Computed values

## In4Al2P3SbAs2 (space group R3)
GGA-PBEsol results
remark: doubtful: the gap is so narrow that the bands may be inverted
directionally averaged hole effective mass (harmonic mean): 0.113 m_0

## VO₂ (space group Cmcm, No. 63), (110) face, 4.7 Å thick layer
PET-OMat-S (machine-learned potential) results
surface energy σ: 0.47 J/m2

## AgAu₅Sc₆, thin (010)-oriented layer, ≈7-Å-thick layer, film plane {110} in the underlying cubic frame, outermost Au exchanged for Li
HSE06 results
theoretical band-gap energy: 0.00 eV

## Bi₂PdY₆ (space group P31m, No. 157), neutral Bi self-interstitial, 27-atom supercell
r²SCAN results
remark: doubtful: a label or description may not fit the structure that was computed
displacement d_max of the most displaced host atom: 2.694 Å

## In₂Ag₂GeO₆ (space group C2/m, No. 12)
SevenNet-0 (machine-learned potential) results
E_form: -1.21 eV atom⁻¹

## Ag5In3 (space group P3m1), neutral Ag vacancy (site 1 of 5), 32-atom cell, Ag-rich
WC results
remark: doubtful: it includes the strain energy of another functional's geometry
defect formation enthalpy ΔHf: 0.79 eV

## FeRbO₆I (space group P312, No. 149), neutral I self-interstitial, 27-atom supercell
GGA-PBEsol results
total spin moment per cell: 5.085 μ_B
largest local spin magnetic moment μ_spin: 1.519 μ_B

## tetradymite-type Sb₂SeTe₂ (space group R3̄m, No. 166), Bi on the Sb site, 1/14 substitution
PET-OMat-S+D3(BJ) (machine-learned potential) results
substitution energy E_sub: -0.26 eV

## AgScTe₂ (space group P4̄2₁m, No. 113), (101) face, 15.1 Å thick layer
HSE06 results
mean nearest-neighbour distance: 2.798 Å
vertical distance between the film's topmost and bottommost nuclei: 13.99 Å
min. internuclear distance: 2.720 Å

## NbLa₃O₇ (space group C222₁, No. 20)
SevenNet-l3i5 (machine-learned potential) results
E_form: -3.28 eV atom⁻¹

## VTaSi₂As₂ (space group P4mm, No. 99)
SCAN+rVV10 results
D(E) averaged from about 0.4 eV below to about 0.4 eV above EF: 0.239 states/eV per atom

## NbNi2 (space group I4/mmm), (001) surface, 11.7 Å film
HSE06 results
work function Φ: 5.28 eV

## CuAg₃ (space group P4/nmm, No. 129), (100) face, 7.1 Å thick layer
GGA-PBEsol results
theoretical band-gap energy: 0.00 eV

## ordered TiSi₁.₂₅Ge₀.₇₅ (space group Cm, No. 8)
r²SCAN results
E_form: -0.48 eV atom⁻¹

## ordered ZnTe₀.₄S₀.₂Se₀.₄ (space group P1, No. 1)
PET-MAD-S 1.6 (machine-learned potential) results
isotropic shear modulus μ (Hill approximation): 27.98 GPa
E_VRH: 72.00 GPa
maximum zone-centre vibrational frequency of the computational cell: 285.2 1/cm
energy of mixing ΔE_mix (reference states: Zn₅S₃Se₂ and Zn₅Te₃Se₂, both in space group C2): 13.86 meV/atom
Poisson's ratio from the Hill-averaged bulk and shear moduli: 0.287
polycrystalline P-wave velocity: 4.202 km/s

## PbO2 (space group Pnnm), (001) surface, 8.5 Å film
LDA results
work function Φ: 6.80 eV

## Ru₂HfSi₂ (space group I4/mmm, No. 139), Ga on the Si site, 1/10 substitution
r²SCAN+SOC results
D(E) averaged from about 0.4 eV below to about 0.4 eV above EF: 0.372 states/eV per atom

## Co₅Ta (space group Cmmm, No. 65), (100) face, 7.1 Å thick layer
HSE06 results
magnetic moment per atom: 1.28 μB/atom

## Zn₂Au₂Ti (space group Cmcm, No. 63), (001) face, 6.5 Å thick layer
r²SCAN+SOC results
work function Φ: 4.43 eV

## PbMg₂SiP₄ (space group I4̄, No. 82)
GGA-PBEsol results
me*: 0.34 m_0

## RbK2OsO4 (space group I-4m2), (100) surface, 9.5 Å film
r²SCAN+rVV10 results
remark: doubtful: the reference from which the result counts may be unsound
surface energy σ: 0.64 J/m2

## Sr4BiTe2Br (space group I4/mmm), (100) surface, 9.9 Å film
GGA-PBEsol results
VBM depth below vacuum: 3.56 eV

## TaNbO5 (space group P2/m)
HSE06 results
theoretical max. energy gap near EF: 3.220 eV
theoretical energy of the lowest unoccupied state relative to the highest occupied state: 3.220 eV

## GdKS₂ (space group R3̄m, No. 166)
r²SCAN results
largest local spin magnetic moment μ_spin: 7.003 μ_B